ZnSnO3 in non-crystalline form, reaction Zn-O + NH3 → Zn-NH2 + H-O of one molecule with one Zn-O bond, at one 1.96 Å bond picked for a low product, with the attacked Zn bonded to 4 O, and the leaving O to 3 Zn and 1 Sn at angles of 98°, 109° and 148° to the bond, with the molecule beside it, before it reacts by r2SCAN+rVV10 (remark: a learned potential made the glass; other bonds change too) -> Bader charge of the attacked Zn 1.31 e, Bader charge of the leaving O -1.26 e, Bader charge of the molecule's N -1.36 e, Bader charge of the transferred H 0.49 e